SnGeTe3 [P-31m, #162] (ε_biax = -1% in the (0001) plane) was studied in rev-vdW-DF2, where its N(E) within ~0.2 eV of EF equals 0.378 states/eV per atom, its strain energy equals 1.239 meV/atom and its average in-plane normal stress (+ tensile, − compressive) equals -0.591 GPa.